Calculated properties

## CHCHCHCHCH on Rh(100)
rev-vdW-DF2 results
nearest surface Rh distance from adsorbate C: 2.03 Å
nearest surface Rh distance from adsorbate H: 1.81 Å
max. C-C bond length (adsorbate): 1.45 Å
length of the C–H bond in the adsorbed state: 1.18 Å